First-principles data

Formula	Symmetry	Theory	Result
tetragonal MgNiRh2B	No. 123	r²SCAN	mean interband ε2 from 800 to 2500 nm 31
C16H17ClO	P-1	r2SCAN+rVV10	field gradient Vzz (O) -18.5 ×10²¹ V/m²; field gradient's asymmetry (O) 0.34; quadrupole coupling size (O) 11.4 MHz; highest NQR line (O) 3.35 MHz; field gradient Vzz (Cl) 34.6 ×10²¹ V/m²; field gradient's asymmetry (Cl) 0.10
orthorhombic ErNiGe3	No. 65	r²SCAN	field gradient Vzz (Ni) -3.28 ×10²¹ V/m²; field gradient's asymmetry (Ni) 0.14; quadrupole coupling size (Ni) 12.9 MHz; highest NQR line (Ni) 6.45 MHz
monoclinic Ag8Sn3	No. 12	r²SCAN	computed band gap with spin-orbit coupling 0.00 eV
orthorhombic Sc5Ir6Zn	No. 71	r²SCAN	resistivity times mean free path along worst axis 16.4 ×10⁻¹⁶ Ω m²
cubic BaHg4F12	No. 229	HSE	computed band gap with spin-orbit coupling 0.00 eV
trigonal CaTi(PO4)2	No. 164	r2SCAN shifted to the HSE06 gap	refractive index at 589 nm (across c) 1.89; refractive index at 589 nm (along c) 1.91
trigonal Rb14Ba2O9	No. 147	r2SCAN+rVV10	hole mass (in the ab plane) 14 m_e; hole mass (along c) 40 m_e
orthorhombic KNaS	No. 62	r²SCAN	distance to the next valence band 0.00 eV
triclinic CoPaNpS4	No. 2	r²SCAN	electron mass (at 6° from c) 2.7 m_e; electron mass (at 26° from a) 4.6 m_e; electron mass (at 18° from the normal to the ac plane) 27 m_e
Sr2Mg2Pt	C2/c	r²SCAN	permittivity at 633 nm (ε1) -7.3; permittivity at 633 nm (ε2) 9.9
tetragonal Sr2Ag5Zn2	No. 123	r²SCAN	unscreened plasma energy of free electrons 5.43 eV; least unscreened plasma energy over polarisations 4.84 eV; lowest plasmon 4.28 eV; width of clear window above plasmon 0.00 eV; plasmonic quality −ε1/ε2 at 633 nm 1.5; sunlight absorbed by an opaque piece 21 %